Simulation summary

MgAg3Ga3 (R-3), (10-11) surface, 12.2 Å film by r2SCAN+D3(BJ) → surface formation energy 1.08 J/m²
(001)-oriented GaLa₂Te surface (Cmcm), 17.4 Å thick by mBEEF (remark: doubtful: it includes the strain energy of another functional's geometry) → surface formation energy 0.76 J/m²
(100)-oriented AgCa₂ surface (I4/mcm), 14.8 Å thick by PET-OMAD-S (machine-learned potential) → surface formation energy 0.60 J/m²
Ba2MgAu6Si (R-3m), (11-20) surface, 13.5 Å film by SevenNet-0 (machine-learned potential) → surface formation energy 0.52 J/m²
(110)-oriented Au₂Ni surface (I4/mmm), 8.0 Å thick by HSE06 (remark: doubtful: it includes the strain energy of another functional's geometry) → surface formation energy 1.30 J/m²
Al2O3 (P21/c), (010) surface, 12.0 Å film by rVV10 (remark: doubtful: it includes the strain energy of another functional's geometry) → surface formation energy 1.47 J/m²; vs expt.: Al2O3 (phase not stated): mean surface energy 0.905 J/m² (polycrystal)
(100)-oriented AlAg₈ surface (I4/mmm), 8.5 Å thick by EAM (force field) → surface formation energy 1.09 J/m²
(101̄1)-oriented Ni₆Fe surface (R3̄), 8.2 Å thick by r2SCAN → surface formation energy 2.63 J/m²
(100)-oriented Bi₂Se₃ surface (P2₁/m), 7.2 Å thick by WC (remark: doubtful: it includes the strain energy of another functional's geometry) → surface formation energy 0.13 J/m²
Zr2O (Pnnm), (001) surface, 9.6 Å film by HSEsol (remark: doubtful: it includes the strain energy of another functional's geometry) → surface formation energy 2.02 J/m²
NbWMo4 (Cmm2), (010) surface, 11.2 Å film by PBEsol → surface formation energy 3.09 J/m²
ScWN3 (P21/m), (001) surface, 7.5 Å film by PBEsol → surface formation energy 1.05 J/m²
(100)-oriented IrNb₈ surface (I4/mmm), 14.5 Å thick by MACE-MPA-0 (machine-learned potential) → surface formation energy 2.37 J/m²
(112̄0)-oriented AlCr₄GeC₂ surface (P6̄m2), 7.1 Å thick by PBEsol → surface formation energy 2.64 J/m²
(112̄0)-oriented Cr₂Ti₂C₃N surface (R3̄m), 7.3 Å thick by HISS (remark: doubtful: it includes the strain energy of another functional's geometry) → surface formation energy 2.75 J/m²
Sr2CuGe2O7 (P-421m), (100) surface, 8.3 Å film by SOGGA (remark: doubtful: it includes the strain energy of another functional's geometry) → surface formation energy 1.48 J/m²